Computed values

PBEsol run on Pd2NdSi2 [I4/mmm, No. 139], +2.4% biaxial strain in the (001) plane finished: volume per atom = 17.5 Å3/atom